MACE-MPA-0 (machine-learned potential) run on intermetallic Ru₉Pt (P-6m2) finished: lowest optical phonon at the zone centre (negative if imaginary) = 51.25 cm⁻¹
DFT-r2SCAN run on molybdenum diphosphide (C2/m) finished: density of states within about 0.2 eV of the Fermi level = 0.221 states/eV per atom, shear modulus (Hill average) = 126.0 GPa, Young's modulus (Hill average) = 308.4 GPa, Poisson's ratio (Hill average) = 0.224, longitudinal speed of sound in a polycrystal = 7.700 km/s, transverse speed of sound in a polycrystal = 4.595 km/s
OFR2 run on Ni3Ga (I4/mmm) finished: volume = 11 Å³/atom
DFT-r2SCAN run on ordered NbAl₀.₅Ga₀.₅ (C2/c) finished: density of states within about 0.4 eV of the Fermi level = 0.337 states/eV per atom, energy relative to the P2/c order = 1.849 meV/atom
DFT-r2SCAN run on barium calcium oxide (Ba₂CaO₃) (P-3m1) finished: formation energy = -2.9 eV/atom
DFT-r2SCAN run on KNiCl3 (Pm-3m), on the lattice of KHgCl3 finished: net magnetic moment = 0.4 μB/atom
DFT-PBEsol run on YNiCu (Pmma) finished: volume = 17 Å³/atom
TM run on intermetallic RhCo₆ (C2/m) (remark: doubtful: it includes the strain energy of another functional's geometry) finished: formation energy = 0.0 eV/atom